First-principles data

Q: What does r2SCAN give for the Ba-Ag-Au-In compound Ba2Ag3AuIn4 (P-4m2)?
A: The formation enthalpy is -0.4 eV atom⁻¹.

Q: What does r2SCAN give for Y3GaC3 (Pmma)?
A: The formation enthalpy is -0.5 eV atom⁻¹.

Task: estimate the r2SCAN+rVV10 result for AuGeSb (C2).
Answer: formation enthalpy 0.0 eV atom⁻¹

Task: estimate the r2SCAN+rVV10 result for sodium plutonium hafnium selenide (Na3Pu2HfSe6) (C2/m).
Answer: formation enthalpy -1.7 eV atom⁻¹

Task: estimate the r2SCAN result for cesium technetium fluoride (CsTcF6) (R-3m).
Answer: formation enthalpy -2.6 eV atom⁻¹

Q: What does r2SCAN+rVV10 give for sodium yttrium protactinium sulfide (NaYPaS4) (Imma)?
A: The formation enthalpy is -2.0 eV atom⁻¹.

Q: What does r2SCAN give for the Mg-Ir-Zn compound Mg2Ir2Zn3 (C2/m)?
A: The formation enthalpy is -0.3 eV atom⁻¹.

Q: What does r2SCAN+rVV10 give for francium lithium ytterbium bromide (Fr2LiYbBr6) (Fm-3m)?
A: The formation enthalpy is -2.0 eV atom⁻¹.